DFT results

NbP (space group I41md), (110) surface, 3.5 Å film / MACE-MPA-0 (machine-learned potential) / surface energy: 1.80 J/m2